r²SCAN gives CaSc2HfS6 in R3 a cohesive energy with spin-orbit coupling of 5.45 eV/atom.
r²SCAN+rVV10 predicts that PtO2 in P63mc has a cohesive energy with spin-orbit coupling of 4.39 eV/atom.